Calculated properties

* Fe4Co4C(213) surface (I4/mmm): r2SCAN work function 4.45 eV
* VRu3Ge2 (P4/nmm), (001) surface: r2SCAN work function 4.69 eV